DFT results

NiZrSi<sub>2</sub> in P4/nmm; PET-OMAD-S (machine-learned potential); G<sub>H</sub>: 89.66 GPa; E<sub>Hill</sub>: 220.8 GPa; C11: 237.0 GPa; C12: 90.90 GPa; C13: 98.73 GPa; C33: 186.5 GPa
TiFeNiAl in F-43m; PET-OMat-S (machine-learned potential); G<sub>H</sub>: 58.19 GPa; E<sub>Hill</sub>: 156.4 GPa; C11: 199.2 GPa; C12: 150.9 GPa; C44: 103.3 GPa; Poisson's ratio (Hill): 0.344
inverse perovskite Sr<sub>3</sub>NSb; PET-OMAD-S (machine-learned potential); G<sub>H</sub>: 44.01 GPa; E<sub>Hill</sub>: 102.2 GPa; C11: 114.3 GPa; C12: 18.32 GPa; C44: 41.52 GPa; Poisson's ratio (Hill): 0.162
VGeO<sub>4</sub> in I-4; PET-OMat-S (machine-learned potential); G<sub>H</sub>: 9.29 GPa; E<sub>Hill</sub>: 23.51 GPa; C11: 35.73 GPa; C12: -2.43 GPa; C13: 14.39 GPa; C33: 28.81 GPa
Fr2MnI6 in Fm-3m; PBEsol; G<sub>H</sub>: 4.98 GPa; E<sub>Hill</sub>: 12.77 GPa; C11: 13.30 GPa; C12: 8.03 GPa; C44: 7.61 GPa; maximum zone-centre phonon frequency ω<sub>max</sub> of the modelled cell: 207.9 1/cm
LiK<sub>2</sub>I<sub>2</sub>Br in Immm; PET-OMat-S (machine-learned potential); G<sub>H</sub>: 5.60 GPa; E<sub>Hill</sub>: 14.63 GPa; Poisson's ratio (Hill): 0.305; polycrystalline P-wave velocity: 2.555 km s⁻¹; S-wave velocity of the polycrystalline material: 1.353 km s⁻¹; Θ<sub>D</sub> (elastic): 134.1 K
AlRhPdTa in I4/mmm; PET-OMAD-S (machine-learned potential); G<sub>H</sub>: 95.51 GPa; E<sub>Hill</sub>: 247.5 GPa; maximum zone-centre phonon frequency ω<sub>max</sub> of the modelled cell: 352.0 1/cm; enthalpy of mixing ΔH<sub>mix</sub> from the P4/mmm end members TaRh<sub>2</sub>Al and TaPd<sub>2</sub>Al: 1.782 meV atom⁻¹; Poisson's ratio (Hill): 0.296; polycrystalline P-wave velocity: 5.253 km s⁻¹
Hf4GaSnN2 in P-6m2; MACE-MPA-0 (machine-learned potential); G<sub>H</sub>: 69.38 GPa; E<sub>Hill</sub>: 179.0 GPa; C11: 222.0 GPa; C12: 88.15 GPa; C13: 110.7 GPa; C33: 217.4 GPa